Simulation summary

We ran r²SCAN on HSE06 geometries on the Ca-Y pair (Ca_Al–Y_Al) in wurtzite aluminum nitride (space group P6_3mc) (charge +1, spin 1, about Cs symmetry, nucleus: Al with 4 N at 1.85 to 1.90 Å, 1.9 Å from the atom with the most spin, mean of 2 alike) and found that its ²⁷Al nuclear quadrupole coupling constant (NQCC) is 5.90 MHz and its net spin within the atom's Voronoi cell is -0.006 electrons.

We ran DD-PBE0 on HSE06 geometries on Au on Al's site in alpha-Al2O3 (space group R-3c) (charge 0, spin 1, about C3 symmetry, nucleus: Al with 6 O at 1.86 to 2.00 Å, 2.74 Å from the atom with the most spin) and found that its ²⁷Al nuclear quadrupole coupling constant (NQCC) is 3.65 MHz and its net spin within the atom's Voronoi cell is -0.005 electrons.